crystal, case, theory, remark, mixing enthalpy ΔH_mix with respect to GaAlTe₂ and InAlTe₂ in the same 2D structure [meV per atom]
In2GaAl3Te6, sheet, GGA-PBE, doubtful: the cell and its end members may not have kept one structure, 0.361